[r2SCAN+rVV10] hydroxyl-terminated monoclinic HfO2(-111) with 2.3 terminal and 2.3 bridged OH per nm², band of the Hf-O stretch of OH bonded to Hf (mixed with the torsion of OH bonded to Hf; one mode per cell) at the reacting site before the step OH* + MeSO3H → O3SMe* + H2O, 1.3 nm² cell (remark: not checked against measurements): out-of-plane IR intensity per cell = 2.7 km/mol
[rev-vdW-DF2] pristine Ru(0001) slab, band of the scissor of CH2 bonded to C and three Ru (one mode per cell) at the reacting site before the step ZnEt* → Zn* + Et* (earlier: ZnEt2 dissociates at its bond to Et), 1.0 nm² cell (remark: not checked against measurements): out-of-plane IR intensity per cell = 0.0 km/mol
[rev-vdW-DF2] pristine Mo(110) slab, band of the C-H stretch of CH bonded to two C and O (one mode per cell) at the reacting site after the step AlMe2(OiPr) → AlMe(OiPr)* + Me*, 1.1 nm² cell (remark: not checked against measurements; the product may have lower forms): out-of-plane IR intensity per cell = 16 km/mol
[PBEsol] amorphous SiO2 slab bearing 4.1 OH per square nanometer of surface, band of the antisymmetric C-H stretch of CH3 bonded to O (the lower in wavenumber of 2 such; one mode per cell) at the reacting site after the step O-H* + O-Hf(OMe)3* → (O)2Hf(OMe)2* + MeOH (earlier: Hf(OMe)4 monomer binds at O-H and loses OMe as MeOH), 1.5 nm² cell (remark: not checked against measurements; one small patch, and a learned potential made the glass; the product may have lower forms): out-of-plane IR intensity per cell = 24 km/mol
[PBEsol] (0001)-oriented α-Al2O3 with a hydroxylated surface (15.3 bridging OH sites/nm²), band of the antisymmetric C-H stretch of CH3 bonded to Si (6 modes per cell) at the reacting site before the step O-SiMe3* + TiCl4 → O-TiCl3* + SiMe3Cl (earlier: SiMe3(NMe2) binds at O-H and loses NMe2 as HNMe2), 1.4 nm² cell (remark: not checked against measurements): out-of-plane IR intensity per cell = 20 km/mol
[r2SCAN+rVV10] Si(110), with one H on each top Si atom, band of the bend of SiH bonded to three Si (24 modes per cell), 1.3 nm² cell (remark: not checked against measurements): out-of-plane IR intensity per cell = 14 km/mol
[r2SCAN+rVV10] bare Co(0001), band of the symmetric Co-O stretch of O bonded to three Co (one mode per cell) at the reacting site after the step MoO2Cl2 → MoOCl2* + O*, 0.8 nm² cell (remark: not checked against measurements; the product may have lower forms): out-of-plane IR intensity per cell = 3.2 km/mol
[r2SCAN+rVV10] amorphous InGaZnO4 slab bearing 6.9 OH per square nanometer of surface, band of the bend of OH bonded to Ga and Si (the higher in wavenumber of 2 such; one mode per cell) at the reacting site after the step O-SiH2(NHtBu)* + H2O → O-SiH2(OH)* + tBuNH2 (earlier: SiH2(NHtBu)2 binds at O-H and loses NHtBu as tBuNH2), 1.2 nm² cell (remark: not checked against measurements; one small patch, and a learned potential made the glass; the product may have lower forms): out-of-plane IR intensity per cell = 26 km/mol
[rev-vdW-DF2] β-Si3N4(0001) surface terminated with 6.0 NH2 and 6.0 NH per nm², band of the antisymmetric N-H stretch of NH2 bonded to Si (one mode per cell) at the reacting site before the step N-H* + N-HfCl3* → (N)2HfCl2* + HCl (earlier: HfCl4 binds at N-H and loses Cl as HCl), 1.5 nm² cell (remark: not checked against measurements): out-of-plane IR intensity per cell = 1.3 km/mol
[r2SCAN+rVV10] AlN(10-10) with 1 ML OH atop surface Al and 1 ML H atop surface N (one per site), band of the bend of NH bonded to three Al (the lower in wavenumber of 2 such; one mode per cell) at the reacting site before the step O-H* + HfCl4 → O-HfCl3* + HCl, 0.9 nm² cell (remark: not checked against measurements): out-of-plane IR intensity per cell = 0.8 km/mol
[rev-vdW-DF2] hydroxylated hexagonal La2O3(0001) at a coverage of 10.0 OH per nm², band of the antisymmetric Hf-O stretch of O bonded to Hf and three La (mixed with the antisymmetric La-O stretch of O bonded to Hf and three La; one mode per cell) at the reacting site after the step O-H* + O-HfCl3* → (O)2HfCl2* + HCl (earlier: HfCl4 binds at O-H and loses Cl as HCl), 1.2 nm² cell (remark: not checked against measurements; one of several forms of this termination; the product may have lower forms; less sure, as it couples to atoms that were held): out-of-plane IR intensity per cell = 0.0 km/mol
[rev-vdW-DF2] 4H-SiC(0001) with 1 ML of H atop the surface Si atoms, band of the antisymmetric Hf-N stretch of N bonded to two C and Hf (mixed with the rock of CH3 bonded to N; symmetric N-C stretch of CH3 bonded to N; 2 modes per cell) at the reacting site after the step Si-H* + Hf(NMe2)4 → Si-Hf(NMe2)3* + HNMe2, 1.0 nm² cell (remark: not checked against measurements; the product may have lower forms): out-of-plane IR intensity per cell = 0.0 km/mol
[rev-vdW-DF2] zincblende ZnS(110) surface with one H2S adsorbed per surface Zn atom and 1/3 of the molecules dissociated to SH + H, band of the S-H stretch of hydrogen-bonded SH2 bonded to Zn (one mode per cell) at the reacting site before the step S-H* + SiMe3(NMe2) → S-SiMe3* + HNMe2, 1.2 nm² cell (remark: not checked against measurements): out-of-plane IR intensity per cell = 35 km/mol
[PBEsol] GaN(10-10), with one NH2 on each top Ga and one H on each top N, band of the N-H stretch of hydrogen-bonded NH2 bonded to Ga (one mode per cell) at the reacting site after the step N-H* + HfCl4 → N-HfCl3* + HCl, 1.0 nm² cell (remark: not checked against measurements; the product may have lower forms): out-of-plane IR intensity per cell = 1.0 km/mol